First-principles data

Eu2W3O12 (europium(III) tungstate) in C2/c, monoclinic, (001) slab, O termination above WO by r²SCAN -> γ_surf 0.72 J m-2